The ligand transfer Cl* + Zn(C2H5)2 → C2H5* + ZnCl(C2H5), which hands C2H5 to a top Ga atom (originally bonded to 3 N and 2 Cl) on (0001) surface of GaN with an Cl : top-Ga ratio of 3 : 4 (1.05 nm² surface cell) was studied in r2SCAN+rVV10 (remark: the polar slab has an unscreened field), where its zero-point correction to the activation barrier (from the start of the path) equals 0.01 eV, its zero-point correction to the transition-state energy (relative to the separated reactants) equals 0.02 eV and its zero-point correction to the adsorption energy before reaction equals 0.1 eV.
The etch step (*CH2)(*O)2SiF + CH3F(g) → (*CH2)(*O)SiF2 + *OCH3 (CH3F breaking the Si-O back bond; CH2 in place of one of the site's O neighbours) on low-cristobalite SiO2(101) carrying 4.9 single silanol (≡Si–OH) sites per nm² (1.63 nm² surface cell) was studied in r2SCAN+rVV10, where its zero-point correction to the activation barrier (from the adsorbed state) equals -0.05 eV, its zero-point correction to the transition-state energy (relative to the separated reactants) equals -0.01 eV, its zero-point correction to the adsorption energy before reaction equals 0.04 eV and its zero-point correction to the reaction energy (from the separated reactants to the product) equals 0.11 eV.
The ligand transfer O* + COF2 → O-COF* + F*, which hands F to a top Al atom (originally bonded to 3 O) on clean α-Al2O3(0001) (1.37 nm² surface cell) was studied in r2SCAN+rVV10 (remark: the saddle covers only a later part of the step), where its zero-point correction to the activation barrier (from the adsorbed state) equals -0.02 eV and its zero-point correction to the transition-state energy (relative to the separated reactants) equals 0.03 eV.